{"formula": "Ca3SnO(100) (Pm-3m) on MgTa2O6(100) (P4_2/mnm)", "xc": "r²SCAN+rVV10", "work of separation [J/m²]": 1.34, "shortest distance across [Å]": 1.91, "interface dipole [eV]": -2.88}
{"formula": "P63/mmc Sr(0001) on Fd-3m C(111)", "xc": "r²SCAN+rVV10", "shortest distance across [Å]": 2.54}
{"formula": "NiGe(101) (Pnma) on Co2MnSi(111) (Fm-3m)", "xc": "r²SCAN+rVV10", "work of separation [J/m²]": 4.22, "shortest distance across [Å]": 2.23, "contact potential [eV]": 1.06}
{"formula": "P-421m BaS3(001) on Fm-3m RbBr(100)", "xc": "r²SCAN+rVV10", "work of separation [J/m²]": 0.175, "shortest distance across [Å]": 3.41, "interface dipole [eV]": 0.160}
{"formula": "P21/c La2SiO5(010) on F-43m ZnTe(110)", "xc": "r²SCAN+rVV10 with HSE06 band edges", "valence offset (film less substrate) [eV]": -2.11, "conduction offset (film less substrate) [eV]": 2.10}
{"formula": "ThTe(110) (Pm-3m) on AlP(110) (F-43m)", "xc": "r²SCAN+rVV10", "shortest distance across [Å]": 2.79, "interface dipole [eV]": -1.53}
{"formula": "NdHg(110) (Pm-3m) on In4Sn3O12(001) (P-1), coincidence cell 2", "xc": "r²SCAN+rVV10", "remark": "this method failed a lab check: work of separation", "work of separation [J/m²]": 3.10}
{"formula": "I-42d CuInS2(103) on Pnma Cs2S(100)", "xc": "r²SCAN+rVV10 with HSE06 band edges", "valence offset (film less substrate) [eV]": 0.0219, "conduction offset (film less substrate) [eV]": -2.01}
{"formula": "CaO(100) (Fm-3m) on ScAlN2(110) (Pmc2_1) [wurtzite (10-10)], coincidence cell 2", "xc": "r²SCAN+rVV10", "work of separation [J/m²]": 1.36, "shortest distance across [Å]": 1.93, "interface dipole [eV]": -1.56}
{"formula": "Pm-3m NdZn(111) on R-3m Sr2NBr(10-14)", "xc": "r²SCAN+rVV10 with HSE06 band edges", "remark": "this method failed a lab check: a barrier's change between two metals on one substrate; 4f levels left out", "electron barrier [eV]": 0.648, "hole barrier [eV]": 2.23}
{"formula": "LiGa(110) (Fd-3m) on TiPtGe(110) (F-43m)", "xc": "r²SCAN+rVV10", "remark": "this method failed a lab check: work of separation", "work of separation [J/m²]": 3.02}
{"formula": "I41md TaP(101) on P63/mmc Mg(10-10), fit 3", "xc": "r²SCAN+rVV10", "work of separation [J/m²]": 2.26, "shortest distance across [Å]": 2.44, "contact potential [eV]": 1.98}
{"formula": "PrMg(100) (Pm-3m) on CaSb2O6(10-11) (P-31m)", "xc": "r²SCAN+rVV10", "remark": "this method failed a lab check: work of separation", "work of separation [J/m²]": 4.48}
{"formula": "PtAl(110) (P2_13) on Y2C3(110) (I-43d)", "xc": "r²SCAN+rVV10", "work of separation [J/m²]": 2.90, "shortest distance across [Å]": 2.05, "contact potential [eV]": 1.91}
{"formula": "film of HfN(100) (Fm-3m) on CuBSe2(101) (I-42d)", "xc": "r²SCAN+rVV10 with HSE06 band edges", "remark": "this method failed a lab check: a barrier's change between two metals on one substrate", "electron barrier [eV]": 1.07, "hole barrier [eV]": 1.27}
{"formula": "K2O(110) (Fm-3m) on InOF(011) (Fddd)", "xc": "r²SCAN+rVV10", "work of separation [J/m²]": 1.31, "shortest distance across [Å]": 2.03, "interface dipole [eV]": -1.78}
{"formula": "Nb3Au(100) (Pm-3n) on Bi(01-12) (R-3m)", "xc": "r²SCAN+rVV10", "work of separation [J/m²]": 2.33, "shortest distance across [Å]": 2.83, "contact potential [eV]": -0.259}
{"formula": "Ba3P4(110) (Fdd2) on TiO2(110) (P4_2/mnm)", "xc": "r²SCAN+rVV10", "work of separation [J/m²]": 0.876, "shortest distance across [Å]": 2.63, "interface dipole [eV]": -1.81}
{"formula": "Li2S(111) (Fm-3m) on InSe(0001) (P-6m2)", "xc": "r²SCAN+rVV10", "work of separation [J/m²]": 0.310, "shortest distance across [Å]": 2.73, "interface dipole [eV]": -0.0803}
{"formula": "AlInAs2(100) (P-4m2) [zincblende (110)] on BaSnO3(110) (Pm-3m), coincidence cell 2", "xc": "r²SCAN+rVV10", "work of separation [J/m²]": 1.87, "shortest distance across [Å]": 1.80, "interface dipole [eV]": 0.990}
{"formula": "ThSe2(100) (Pnma) on top of NaMgAs(001) (P4/nmm)", "xc": "r²SCAN+rVV10 with HSE06 band edges", "valence offset (film less substrate) [eV]": -1.02, "conduction offset (film less substrate) [eV]": -1.72}
{"formula": "BAs(110) (F-43m) on InP(110) (F-43m)", "xc": "r²SCAN+rVV10", "work of separation [J/m²]": 1.43, "shortest distance across [Å]": 1.95, "interface dipole [eV]": 0.729}
{"formula": "Ni2Si(100) (Pnma) on NdTe(100) (Fm-3m)", "xc": "r²SCAN+rVV10", "work of separation [J/m²]": 2.28, "shortest distance across [Å]": 2.46, "contact potential [eV]": 1.54}
{"formula": "SrTiO3(110) (Pm-3m) on LiZnN(110) (F-43m)", "xc": "r²SCAN+rVV10", "work of separation [J/m²]": 1.32, "shortest distance across [Å]": 1.76, "interface dipole [eV]": 0.454}